LDA gives As4SeS3Br4 (No. 8) (remark: doubtful: the cell and its end members may not have kept one structure) an energy of mixing from AsSBr and AsSeBr in the P21/m structure of 1.131 meV/atom.